With DFT-r2SCAN, we obtain for Pb9Nb8S16F18 (space group P-3) (remark: the magnetic order is undecided) a maximum on-site magnetic moment of 0.45 μ_B, a saturation magnetic polarisation J_s of 0.08 T and a Fermi-level spin polarization magnitude of 78 %. With r2SCANh, we obtain for triclinic magnesium mercury technetium telluride Mg8Hg3TcTe12 (space group No. 1) a maximum on-site magnetic moment of 3.63 μ_B, a saturation magnetic polarisation J_s of 0.00 T and an E(lowest non-FM order) − E(FM) of -1 meV per magnetic atom.